Simulation summary

## In₂SbBi (P2₁/m), +2.4% biaxial strain in the (001) plane
PW91 results
density of electronic states g(E) within roughly 0.2 eV on either side of the Fermi level: 0.267 states/eV per atom

## FeB-type HfSi (Pnma)
DFT-LDA results
density of electronic states g(E) within roughly 0.2 eV on either side of the Fermi level: 0.225 states/eV per atom

## ZrTi₂VSi₄ (Pmm2)
revTPSS results
density of electronic states g(E) within roughly 0.2 eV on either side of the Fermi level: 0.542 states/eV per atom

## SbBN₂ (Pmma)
vdW-DF results
density of electronic states g(E) within roughly 0.2 eV on either side of the Fermi level: 0.497 states/eV per atom

## AgCu₅Sn₂ (Pm), +0.75% uniaxial strain along [100]
DFT-LDA results
density of electronic states g(E) within roughly 0.2 eV on either side of the Fermi level: 0.263 states/eV per atom
strain energy per atom: 0.122 meV/atom
applied uniaxial stress (σ > 0 for tension): 0.413 GPa

## HgSiNBi (P3m1)
r²SCAN+rVV10 results
density of electronic states g(E) within roughly 0.2 eV on either side of the Fermi level: 0.138 states/eV per atom

## ScTaPb₂Ge₂ (C2)
DFT (PBE) results
density of electronic states g(E) within roughly 0.2 eV on either side of the Fermi level: 0.458 states/eV per atom

## Ta2GaC MAX phase (P63/mmc), -1% uniaxial strain along [0001]
DFT (PBE) results
density of electronic states g(E) within roughly 0.2 eV on either side of the Fermi level: 0.401 states/eV per atom
strain energy per atom: 1.021 meV/atom
applied uniaxial stress (σ > 0 for tension): -1.959 GPa

## FePtNi (P3m1)
DFT (PBE) results
density of electronic states g(E) within roughly 0.2 eV on either side of the Fermi level: 0.896 states/eV per atom
Fermi velocity averaged over the Fermi surface: 3.930 10⁵ m/s
spin polarization around the Fermi energy: -58.97 %
highest spin magnetic moment among all atomic sites: 2.830 Bohr magnetons

## CoAu₂AgSn₄ (P2/m)
DFT-LDA results
density of electronic states g(E) within roughly 0.2 eV on either side of the Fermi level: 0.575 states/eV per atom
highest spin magnetic moment among all atomic sites: 0.001 Bohr magnetons

## Ca₃Hg₂ (P4/mbm), on the lattice of Sr3Hg2
DFT (PBE) results
remark: doubtful
density of electronic states g(E) within roughly 0.2 eV on either side of the Fermi level: 0.899 states/eV per atom

## ordered Ga₀.₅Al₀.₅Ni (Fm-3m)
DFT (PBEsol) results
density of electronic states g(E) within roughly 0.2 eV on either side of the Fermi level: 0.420 states/eV per atom
Fermi velocity averaged over the Fermi surface: 7.224 10⁵ m/s
Hill shear modulus: 61.42 GPa
VRH Young's modulus: 165.1 GPa
C11: 206.8 GPa
C12: 160.9 GPa

## WSiAs (P4/nmm), on the lattice of NbSiAs
DFT (PBEsol) results
density of electronic states g(E) within roughly 0.2 eV on either side of the Fermi level: 0.512 states/eV per atom

## WHfSe₂Te₂ (P-6m2), -1% uniaxial strain along [11-20]
DFT (PBEsol) results
density of electronic states g(E) within roughly 0.2 eV on either side of the Fermi level: 0.360 states/eV per atom

## TaMoN₂ (P-3m1)
BLYP results
density of electronic states g(E) within roughly 0.2 eV on either side of the Fermi level: 0.435 states/eV per atom
Fermi velocity averaged over the Fermi surface: 5.681 10⁵ m/s

## PdAu (R-3m), +1% biaxial strain in the (0001) plane
DFT (PBEsol) results
density of electronic states g(E) within roughly 0.2 eV on either side of the Fermi level: 0.662 states/eV per atom
Fermi velocity averaged over the Fermi surface: 4.987 10⁵ m/s
strain energy per atom: 2.560 meV/atom
mean in-plane stress (negative in compression): 2.544 GPa

## SnNiPF (P4/mmm)
DFT (PBEsol) results
density of electronic states g(E) within roughly 0.2 eV on either side of the Fermi level: 1.069 states/eV per atom
Fermi velocity averaged over the Fermi surface: 2.244 10⁵ m/s
spin polarization around the Fermi energy: -81.73 %
Hill shear modulus: 27.79 GPa
VRH Young's modulus: 75.01 GPa
C11: 92.76 GPa

## KAlRu₂O₆ (Imm2), +1% biaxial strain in the (001) plane
WC results
remark: doubtful: the average over energy may be far from the value at the Fermi level itself, and can even change the other way
density of electronic states g(E) within roughly 0.2 eV on either side of the Fermi level: 0.615 states/eV per atom

## Mn₂CoNiP₂ (R3m), at 6 GPa
DFT (PBEsol) results
density of electronic states g(E) within roughly 0.2 eV on either side of the Fermi level: 0.350 states/eV per atom
spin polarization around the Fermi energy: 99.91 %
highest spin magnetic moment among all atomic sites: 3.212 Bohr magnetons

## TiFe₃O₆ (R3), +2% biaxial strain in the (0001) plane, other dimensions held
DFT (PBE) results
density of electronic states g(E) within roughly 0.2 eV on either side of the Fermi level: 0.642 states/eV per atom
spin polarization around the Fermi energy: -49.69 %
highest spin magnetic moment among all atomic sites: 3.668 Bohr magnetons
strain energy per atom: 9.556 meV/atom
mean in-plane stress (negative in compression): 7.990 GPa

## Ga₂NP (P-3m1)
r2SCAN meta-GGA results
density of electronic states g(E) within roughly 0.2 eV on either side of the Fermi level: 0.295 states/eV per atom

## TiMo7 (P2/m)
LAK results
density of electronic states g(E) within roughly 0.2 eV on either side of the Fermi level: 0.504 states/eV per atom

## PtPdGeSi (Pm)
DFT (PBEsol) results
density of electronic states g(E) within roughly 0.2 eV on either side of the Fermi level: 0.248 states/eV per atom

## TaGeSi (P3212)
DFT (PBE) results
density of electronic states g(E) within roughly 0.2 eV on either side of the Fermi level: 0.364 states/eV per atom

## carborundum (P-6m2)
GFN1-xTB (tight binding) results
density of electronic states g(E) within roughly 0.2 eV on either side of the Fermi level: 0.404 states/eV per atom
Fermi velocity averaged over the Fermi surface: 5.701 10⁵ m/s
ΔE (vs. P3m1 phase): 1360 meV/atom

## platinum
RPBE results
density of electronic states g(E) within roughly 0.2 eV on either side of the Fermi level: 1.944 states/eV per atom
Fermi velocity averaged over the Fermi surface: 3.945 10⁵ m/s
Hill shear modulus: 50.72 GPa
VRH Young's modulus: 141.7 GPa
C11: 280.7 GPa
C12: 201.8 GPa
measured: shear modulus = 61 GPa (polycrystal, 291 K, pure, cast), Young's modulus = 168 GPa (fcc), C11 = 347 GPa (cubic, single crystal, 298 K), C12 = 250.7 GPa (single crystal, 300 K)

## Ag3Au3Sn2 (R3m)
DFT (PBEsol) results
density of electronic states g(E) within roughly 0.2 eV on either side of the Fermi level: 0.277 states/eV per atom

## La₂FeAlO₆ (P4/mmm), at 8 GPa
DFT (PBEsol) results
density of electronic states g(E) within roughly 0.2 eV on either side of the Fermi level: 0.244 states/eV per atom
spin polarization around the Fermi energy: -57.54 %

## WC-type niobium(III) nitride (P-6m2), +2% biaxial strain in the (0001) plane
DFT (PBEsol) results
density of electronic states g(E) within roughly 0.2 eV on either side of the Fermi level: 0.135 states/eV per atom
strain energy per atom: 19.39 meV/atom
mean in-plane stress (negative in compression): 14.28 GPa

## ruthenium monoarsenide (P6₃mc)
r2SCAN meta-GGA results
density of electronic states g(E) within roughly 0.2 eV on either side of the Fermi level: 0.574 states/eV per atom
Fermi velocity averaged over the Fermi surface: 5.232 10⁵ m/s
ΔE (vs. Pnma phase): 419.9 meV/atom

## RuCoNi2Al5 (Pmm2), at 8 GPa
DFT (PBE) results
density of electronic states g(E) within roughly 0.2 eV on either side of the Fermi level: 0.715 states/eV per atom
spin polarization around the Fermi energy: -17.32 %

## S-phase MgCuAl₂
r2SCAN meta-GGA results
density of electronic states g(E) within roughly 0.2 eV on either side of the Fermi level: 0.266 states/eV per atom